1. trigonal CuI (P3m1): r²SCAN orientationally averaged effective hole mass (harmonic average) 0.730 m_e; vs measured: CuI (γ, F-43m): hole mass 1.4 m_e
2. trigonal Sc3In2Ga3BAl3N12 (P3): PBEsol average volume per atom 11.8 Å3/atom
3. tetragonal LaC2 (I4/mmm): PBE E_form -0.25 eV per atom; vs measured: formation enthalpy -17 kcal/mol, or -0.246 eV/atom (298 K)
4. portlandite (CaH2O2), nanosheet, 1L: vdW-DF-cx E_form -1.95 eV per atom